{"formula": "Cs2RbPF6", "sg": "Fm-3m", "case": "lattice fixed to that of Cs2RbAsF6", "xc": "SOGGA", "remark": "without LO-TO splitting", "top optical phonon [cm-1]": 456}
{"formula": "KSeO2F", "sg": "P21/m", "case": "+1.6% uniaxial strain parallel to [100]", "xc": "PBEsol", "lowest optical phonon at the zone centre (negative if imaginary) [cm⁻¹]": 46.04}
{"formula": "Tl2Li3I5", "sg": "C2/m", "xc": "MACE-MPA-0 (machine-learned potential)", "elastic Debye temperature [K]": 108.4}
{"formula": "MnRuNiAl", "sg": "F-43m", "case": "+0.75% uniaxial strain parallel to [001]", "xc": "SevenNet-0 (machine-learned potential)", "lowest optical phonon at the zone centre (negative if imaginary) [cm⁻¹]": 126.9}